Computed values

crystal; space group; case; theory; remark; result
Y₅Ge₃O; No. 193; substitutional scandium on the yttrium site (8-fold site), 1 in 20; DFT-HSE06; -; N(E) within ~0.4 eV of EF 0.329 states/eV per atom
Ir₄In₂EuGe₄; No. 121; (001) face, 8.7 Å film; DFT-HSE06; doubtful: it includes the strain energy of another functional's geometry; specific surface energy 1.88 J m-2
Ni₄Si; No. 87; (110) face, 11.5 Å film; mBEEF; doubtful: the average over energy may be far from the value at the Fermi level itself, and can even change the other way; N(E) within ~0.2 eV of EF 1.306 states/eV per atom
PdBaCl₄; No. 60; (010) face, 12.4 Å film; r²SCAN+D3(BJ); -; E_vac − E_VBM 5.79 eV
Ga₂HgSe₃Te; No. 1; -; DFT-HSE06; -; "calculated largest energy gap near the Fermi level 1.631 eV; calculated E_LUMO − E_HOMO 1.631 eV"
Al₃CrHf₃Ge₂; No. 157; neutral interstitial hafnium, 27-atom cell; PBEsol+DMFT; -; "largest local d moment surviving at long times in the paramagnet 0.742 Bohr magnetons; max. instantaneous d moment 2.076 Bohr magnetons"
Cu₂NiCo₂; No. 107; -; DFT-PBEsol; -; "second-order elastic constant C13 164.9 GPa; second-order elastic constant C33 266.5 GPa; second-order elastic constant C44 127.0 GPa; maximum local spin moment 1.665 Bohr magnetons; νH 0.314; isotropic aggregate VP 5.842 km/s"
CaY3Pt8; P3m1; Ni substituting for Pt (site 2 of 4), 1 in 24; r²SCAN+rVV10; -; N(E) within ~0.4 eV of EF 0.599 states/eV per atom
NiPt₄Co; No. 123; -; DFT-r2SCAN; -; "N(E) within ~0.2 eV of EF 0.818 states/eV per atom; degree of spin polarisation around EF -57.09 %; maximum local spin moment 2.250 Bohr magnetons"
FeCu8; I4/mmm; -; EAM (force field); not the ground state; cell volume per atom 11.9 Å3/atom
In₂Ru₂LaB; No. 123; substitutional phosphorus on the boron site, 1 in 4; MS0; -; N(E) within ~0.4 eV of EF 0.436 states/eV per atom
Sn₄TiSe₁₀; No. 12; isolated sheet, 1 layer; HSE06+D3; -; calculated bandgap energy 0.83 eV
Rh₃Mg₂Ge₂; No. 166; -; DFT-r2SCAN; -; N(E) within ~0.2 eV of EF 0.444 states/eV per atom
SrNi2ZnF8; Cmmm; -; PET-OMat-S (machine-learned potential); without LO-TO splitting; highest optical phonon frequency at Γ 484 cm-1
Ru₅Sc₆Ge; No. 71; (001) face, 6.7 Å film; DFT-r2SCAN; -; N(E) within ~0.2 eV of EF 1.079 states/eV per atom
Hf3Zr2S2Se8; Cm; -; MACE-MPA-0+D3(BJ) (machine-learned potential); without LO-TO splitting; highest optical phonon frequency at Γ 292 cm-1